Computed values

Sb₂CNH₃F₁₄ (P2₁/m) / r2SCAN+rVV10 / m_e* (DOS) 1.1 mₑ / effective density of states in the conduction band at 300 K 2.8e+19 per cm³ / energy separation to the next conduction band 0.57 eV / effective mass of a hole (m*_h) 37 mₑ / m_dh* 18 mₑ / VB effective density of states at 300 K 1.9e+21 per cm³
Sr2ZnO2BrCl (I4mm) / r2SCAN / m_e* (DOS) 0.40 mₑ / effective density of states in the conduction band at 300 K 6.4e+18 per cm³ / energy separation to the next conduction band 1.12 eV / effective mass of a hole (m*_h) 0.74 mₑ / m_dh* 1.9 mₑ / VB effective density of states at 300 K 6.5e+19 per cm³